With r2SCAN+U, we obtain for MgInVO<sub>4</sub> (space group P4<sub>1</sub>) an atomic volume of 11.7 Å³ per atom.

With r2SCAN, we obtain for CrRh<sub>8</sub>Pt<sub>2</sub> (space group C2/m) an atomic volume of 13.9 Å³ per atom.

Calculations on TiPdCu (space group Pnma) with r2SCAN yield an atomic volume of 14.2 Å³ per atom.

With r2SCAN, we obtain for Ru<sub>6</sub>ZnSi<sub>5</sub> (space group Immm) an atomic volume of 12.4 Å³ per atom.

With r2SCAN+U, we obtain for CuZnP<sub>2</sub>O<sub>7</sub> (space group P2<sub>1</sub>/c) an atomic volume of 10.8 Å³ per atom.

Calculations on PdAsO4 (space group Cm) with r2SCAN yield an atomic volume of 11.0 Å³ per atom.

With r2SCAN, we obtain for Sc<sub>12</sub>In<sub>3</sub>Al (space group P4/mmm) an atomic volume of 22.9 Å³ per atom.

Calculations on WMnZn2O6 (space group #14) with r2SCAN+U yield an atomic volume of 10.8 Å³ per atom.